Simulation summary

anatase HfO2 (I41/amd) / GGA-PBE / energy relative to the Pca21 structure: -34.60 meV/atom